Computed values

r2SCAN run on low quartz (silica), H interstitial, overall spin moment 1 μB when the defect charge is 0, 0 μB when it is -1 (remark: one charge is never the lowest (negative U); such energies were too low in their lab check) finished: vertical luminescence energy for conduction-band electron capture, initial defect charge 0 = 0.13 eV, vertical excitation energy from the defect level to the CBM, initial charge state -1 = 5.16 eV, photon energy of vertical emission on hole capture at charge -1, if radiative = 1.45 eV, vertical photoionisation energy for hole release from charge state 0 = 6.47 eV
r2SCAN-D4//ωB97X-D3(BJ) run on the gas-phase dissociative electron attachment e⁻ + Te(OH)(OEt) → Te(OH)⁻ + OEt (remark: not checked against measurements; a structure keeps a stray imaginary mode) finished: thermodynamic threshold energy at 0 K = 0.44 eV
ωB97M-V//ωB97X-D3(BJ) run on gas-phase bond cleavage in AsOF₂⁻ yielding AsOF + F⁻ (remark: not checked against measurements) finished: dissociation energy (T = 0 K) = 3.18 eV
r2SCAN+rVV10 run on polar orthorhombic (Pca21) HfO₂ with Y on 6.25% of the cation sites and compensating vacancies on 1.56% of the O sites, (111) layer strained biaxially by +3%, random alloy modelled by a single Hf₃₀Y₂O₆₃ SQS, no domain walls, long axis as 1 and polarization direction as 3, fluorite taken as the nonpolar reference (remark: not checked against measurements; functionals disagree widely) finished: out-of-plane d33,f of a substrate-clamped film = 0.95 pm/V
r2SCAN + Landauer transport run on the bcc Mo(110) / about 10 Å of melt-quenched Ta2N / bcc Mo(110) junction, mean of 3 small samples, listed from the bottom up, close-packed rows parallel (remark: this method missed its lab check on sharp joins of pure metals; a learned potential made the glass; the film has reacted with the leads) finished: areal resistance = 3.14 fΩ m²
RPBE//rev-vdW-DF2 run on the reaction CH3NCH* → CH2NCH* + H* on Si-terminated CoSi2(111) (remark: not checked against measurements) finished: energy of reaction with all species adsorbed separately = 0.88 eV
binary-encounter-Bethe (BEB) theory on Hartree-Fock orbitals with an ωB97M-V threshold run on gaseous GeEt, name: ethylgermanium (remark: not checked against measurements) finished: Maxwellian-averaged ionization rate coefficient at an electron temperature of 2 eV = 1.1e-15 m³/s, Maxwellian-averaged ionization rate coefficient at an electron temperature of 3 eV = 5.3e-15 m³/s, Maxwellian-averaged ionization rate coefficient at an electron temperature of 5 eV = 2.3e-14 m³/s, Maxwellian-averaged ionization rate coefficient at an electron temperature of 10 eV = 9e-14 m³/s
HSE06-D3(BJ) run on β-Si₃N₄(101̄0) with NH₂ and NH coverages of 4.5 and 4.5 nm⁻², band of the N-H stretch of NH bonded to two Si (6 modes per cell), A_cell = 1.3 nm² (remark: such values missed their lab check in r2SCAN+rVV10) finished: ω_harm (intensity-weighted mean) = 3573 cm^-1
r2SCAN + transition-state theory with a kT/h prefactor run on an O vacancy near the interface of amorphous SiO2 on amorphous InGaZnO4, 2.2 Å into the amorphous InGaZnO4 from interface 2, total charge +2, reaction: H in the O vacancy + H on a nearby anion → the vacancy + H2 (remark: one path at one site in one model; the reactants have a lower arrangement; not checked against measurements) finished: base-10 logarithm of the zero-point-corrected forward rate in s⁻¹ at 125 °C = 0.1, base-10 logarithm of the zero-point-corrected forward rate in s⁻¹ at 400 °C = 5.6
B2GP-PLYP-D3(BJ)//ωB97X-D3(BJ) run on gas-phase dissociative ionization e⁻ + MoCl3(NEtMe) → MoCl3⁺ + NEtMe + 2 e⁻ (remark: not checked against measurements) finished: thermodynamic threshold energy at 0 K = 11.98 eV
r2SCAN run on a-Ga-Zn-O (cation ratio Ga:Zn = 1:5), 16 O atoms (those within 4 Å of the defect) at an O vacancy holding two H (charge 0; as two H on metals; the missing O was bonded to 4 Zn; nearest metals Zn at 1.7 Å, Zn at 1.8 Å, Zn at 2.8 Å, Zn at 2.9 Å and Zn at 3.7 Å) (remark: not checked against measurements; a learned potential made the glass) finished: mean initial-state ΔEB(O 1s) relative to the same atoms with no defect = -0.04 eV
rev-vdW-DF2 run on CH3CH2CH2CH adsorbed on Co(0001) (remark: this method missed its lab check) finished: formation energy referenced to gas-phase CH₄ and H₂ = 2.46 eV